First-principles data

Within r2SCAN meta-GGA, intermetallic ZnTiTa (space group P4/nmm, no. 129) is found to have a resistivity times mean free path, ρλ (along c) of 30.30 10⁻¹⁶ Ω m². intermetallic Ti$_{2}$V$_{2}$Pt (space group I4/mmm, no. 139) was studied in r2SCAN meta-GGA, where its resistivity times mean free path, ρλ (along c) equals 15.78 10⁻¹⁶ Ω m². Within r2SCAN meta-GGA, NbNi2Si2 (space group I4/mmm) is found to have a resistivity times mean free path, ρλ (along c) of 12.08 10⁻¹⁶ Ω m². intermetallic SrMgPt$_{2}$Sn (space group I$\bar{4}$m2, no. 119) was studied in r2SCAN meta-GGA, where its resistivity times mean free path, ρλ (along c) equals 18.98 10⁻¹⁶ Ω m². Within r2SCAN meta-GGA, intermetallic ReRu$_{2}$ (space group P6$_{3}$/mmc, no. 194) is found to have a resistivity times mean free path, ρλ (along c) of 6.866 10⁻¹⁶ Ω m². Within BEEF-vdW, iridium boride (IrB) (space group I4$_{1}$md, no. 109) is found to have a resistivity times mean free path, ρλ (along c) of 13.34 10⁻¹⁶ Ω m². scandium sulfide (Sc$_{3}$S$_{2}$) (space group R$\bar{3}$m, no. 166) (uniaxially strained by -1.2% along [0001]) was studied in r2SCAN meta-GGA, where its resistivity times mean free path, ρλ (along c) equals 20.73 10⁻¹⁶ Ω m², its energy relative to the unstrained cell equals 1.061 meV/atom and its uniaxial stress, positive in tension equals -1.459 GPa. Within DFT (PBEsol), titanium zinc antimonide (TiZn$_{2}$Sb) (space group P4/mmm, no. 123) is found to have a resistivity times mean free path, ρλ (along c) of 9.550 10⁻¹⁶ Ω m². Sr2NaLaIr (space group P4/mmm) (on the lattice of Sr2CaLaIr) was studied in DFT (PBEsol), where its resistivity times mean free path, ρλ (along c) equals 28.97 10⁻¹⁶ Ω m². Within SCAN+rVV10, Be (space group P63/mmc) is found to have a resistivity times mean free path, ρλ (along c) of 23.42 10⁻¹⁶ Ω m². Within DFT (PBEsol), MoRu3Cu2 (space group P4/mmm) (on the lattice of MoPt3Cu2) is found to have a resistivity times mean free path, ρλ (along c) of 10.08 10⁻¹⁶ Ω m². yttrium aluminum selenide (Y$_{2}$Al$_{2}$Se) (space group R$\bar{3}$m, no. 166) (cell parameters taken from Y$_{2}$Ga$_{2}$Se) was studied in r2SCAN meta-GGA, where its resistivity times mean free path, ρλ (along c) equals 24.67 10⁻¹⁶ Ω m². strontium iridium zinc carbide (Sr$_{2}$IrZnC) (space group P4/mmm, no. 123) was studied in r2SCAN meta-GGA, where its resistivity times mean free path, ρλ (along c) equals 9.589 10⁻¹⁶ Ω m². Within r2SCAN meta-GGA, intermetallic CaZrPt$_{2}$Al (space group I$\bar{4}$m2, no. 119) is found to have a resistivity times mean free path, ρλ (along c) of 19.76 10⁻¹⁶ Ω m². intermetallic SrRuIrGa$_{2}$ (space group I$\bar{4}$m2, no. 119) was studied in r2SCAN meta-GGA, where its resistivity times mean free path, ρλ (along c) equals 33.20 10⁻¹⁶ Ω m². iridium boride (IrB$_{2}$) (space group P6$_{3}$/mmc, no. 194) was studied in r2SCAN meta-GGA, where its resistivity times mean free path, ρλ (along c) equals 5.503 10⁻¹⁶ Ω m². titanium cobalt silicide (Ti$_{4}$CoSi) (space group I422, no. 97) was studied in r2SCAN meta-GGA, where its resistivity times mean free path, ρλ (along c) equals 8.386 10⁻¹⁶ Ω m². intermetallic CdGa (space group P$\bar{6}$m2, no. 187) (cell parameters taken from MgGa) was studied in WC, where its resistivity times mean free path, ρλ (along c) equals 6.358 10⁻¹⁶ Ω m². Within r2SCAN meta-GGA, cubic TiC (+1.5% [001] uniaxial strain, lateral dimensions fixed) is found to have a resistivity times mean free path, ρλ (along c) of 23.67 10⁻¹⁶ Ω m², an energy relative to the unstrained cell of 3.446 meV/atom and a uniaxial stress, positive in tension of 7.163 GPa. Within r2SCAN meta-GGA, IrNiSb (space group P4/nmm) is found to have a resistivity times mean free path, ρλ (along c) of 42.42 10⁻¹⁶ Ω m². Within r2SCAN meta-GGA, intermetallic SrLuZn$_{2}$Ga$_{2}$ (space group P$\bar{3}$m1, no. 164) is found to have a resistivity times mean free path, ρλ (along c) of 25.90 10⁻¹⁶ Ω m². zirconium nickel copper silicide (ZrNiCuSi$_{2}$) (space group I$\bar{4}$m2, no. 119) was studied in r2SCAN meta-GGA, where its resistivity times mean free path, ρλ (along c) equals 17.84 10⁻¹⁶ Ω m². strontium iridium nickel phosphide (SrIrNiP$_{2}$) (space group I$\bar{4}$m2, no. 119) (cell parameters taken from CaIrNiP$_{2}$) was studied in r2SCAN meta-GGA, where its resistivity times mean free path, ρλ (along c) equals 12.90 10⁻¹⁶ Ω m². intermetallic Pd$_{5}$In (space group R32, no. 155) was studied in r2SCAN meta-GGA, where its resistivity times mean free path, ρλ (along c) equals 17.81 10⁻¹⁶ Ω m². Within r2SCAN meta-GGA, Hf4AlP (space group I422) is found to have a resistivity times mean free path, ρλ (along c) of 17.77 10⁻¹⁶ Ω m². Pt3Al (space group P-6m2) (on the lattice of Au3Al) was studied in r2SCAN meta-GGA, where its resistivity times mean free path, ρλ (along c) equals 17.78 10⁻¹⁶ Ω m². γ-SrRh$_{2}$As$_{2}$ was studied in r2SCAN meta-GGA, where its resistivity times mean free path, ρλ (along c) equals 15.99 10⁻¹⁶ Ω m². Within DFT (PBEsol), intermetallic Ga$_{2}$Al (space group P4/mmm, no. 123) is found to have a resistivity times mean free path, ρλ (along c) of 5.743 10⁻¹⁶ Ω m². intermetallic Ag$_{3}$CuAl$_{2}$ (space group P3m1, no. 156) was studied in r2SCAN meta-GGA, where its resistivity times mean free path, ρλ (along c) equals 12.17 10⁻¹⁶ Ω m². Within DFT (PBEsol), intermetallic Cu$_{5}$Al (space group P$\bar{6}$2m, no. 189) is found to have a resistivity times mean free path, ρλ (along c) of 6.821 10⁻¹⁶ Ω m². Within r2SCAN meta-GGA, intermetallic CaHfNbIr$_{2}$ (space group I$\bar{4}$m2, no. 119) (cell parameters taken from CaTiNbIr$_{2}$) is found to have a resistivity times mean free path, ρλ (along c) of 15.43 10⁻¹⁶ Ω m². Within DFT (PBEsol), CuIn (space group P6/mmm) is found to have a resistivity times mean free path, ρλ (along c) of 10.20 10⁻¹⁶ Ω m².